At the DFT (r2SCAN) level, Ba3Ag4Sn8 in C2/m, No. 12 shows a computed E_gap of 0.0 eV. According to hybrid DFT (HSE06), C6H16N2S4W in P-1 has a computed E_gap of 3.2 eV. According to hybrid DFT (HSE06), BaBiRuO6 in P312, No. 149 has a computed E_gap of 2.1 eV. According to DFT (r2SCAN), Ac(CN2)Br in P21/m, No. 11 has a computed E_gap of 4.2 eV. At the DFT (r2SCAN) level, SrPdIn5 in P4/mmm, No. 123 shows a computed E_gap of 0.0 eV. According to hybrid DFT (HSE06), TlAlPo2 in I4/mcm, No. 140 has a computed E_gap of 0.6 eV. According to hybrid DFT (HSE06), Ti(HPO3)2 in P-3, No. 147 has a computed E_gap of 4.8 eV. According to hybrid DFT (HSE06), Co2NiSi2 in P4/mbm has a computed E_gap of 0.0 eV. According to hybrid DFT (HSE06), Ca2(O2)Cl3 in C2/m has a computed E_gap of 3.6 eV. At the hybrid DFT (HSE06) level, K2LuIO6 in Fm-3m, No. 225 shows a computed E_gap of 4.0 eV. According to hybrid DFT (HSE06), BiCoPa2O8 in I-4, No. 82 has a computed E_gap of 2.1 eV. According to hybrid DFT (HSE06), LiAgPbBr4 in Imma has a computed E_gap of 3.8 eV.